Calculated properties

Ta-Mn-Al compound Ta2MnAl3 [R-3m, No. 166] / r²SCAN / average formation energy E_f for a vacancy set 2.16 eV
C15 CaAl2 / r²SCAN / average formation energy E_f for a vacancy set 1.29 eV
ZrSiSb [Pnma, No. 62] / r²SCAN / average formation energy E_f for a vacancy set 2.29 eV
Ba-Ir-Zn compound Ba3Ir4Zn4 [I-43m, No. 217] / r²SCAN / average formation energy E_f for a vacancy set 1.74 eV
Sc8Zr4ReCo2InSi2 [Immm, No. 71] / r²SCAN / average formation energy E_f for a vacancy set 2.34 eV
Ti-Mo-Tc compound Ti3Mo2Tc2 [Cmcm, No. 63] / r²SCAN / average formation energy E_f for a vacancy set 2.26 eV
Ta3GaSi5 (tantalum gallium silicide) [C2, No. 5] / r²SCAN / average formation energy E_f for a vacancy set 2.59 eV
CaZrSb2 (calcium zirconium antimonide) [Fd-3m, No. 227] / r²SCAN / average formation energy E_f for a vacancy set 2.28 eV